First-principles data

According to r²SCAN with HSE06 band edges, an O-site vacancy (V_{O}) in double perovskite Ba2DyNbO6 (remark: further charges may be stable; The perfect crystal gains by a distortion that a defect or a carrier set off in another calculation, so it is probably unstable at 0 K, and these numbers are for the undistorted form; 4f levels left out) has a (2+/+) level relative to the valence band maximum of 3.47 eV, a (2+/+) level's depth below the conduction band minimum of 1.02 eV, a (+/0) level relative to the valence band maximum of 4.18 eV and a (+/0) level's depth below the conduction band minimum of 0.31 eV.

At the r²SCAN with HSE06 band edges level, In on Cd's site in Na6CdCl8 [Fm-3m] (remark: further charges may be stable) shows a (+/-) level relative to the valence band maximum of 3.80 eV and a (+/-) level's depth below the conduction band minimum of 1.80 eV.

At the r²SCAN with HSE06 band edges level, Mg replacing Ga (Mg_{Ga}) in tetragonal SrGaAlS4 [P4/nbm, no. 125] (remark: further charges may be stable) shows a (0/-) level relative to the valence band maximum of 0.81 eV and a (0/-) level's depth below the conduction band minimum of 2.93 eV.

At the r²SCAN with HSE06 band edges level, Zn vacancy in zinc-blende ZnS [F-43m] (remark: further charges may be stable) shows a (-/2-) level relative to the valence band maximum of 1.25 eV and a (-/2-) level's depth below the conduction band minimum of 2.12 eV.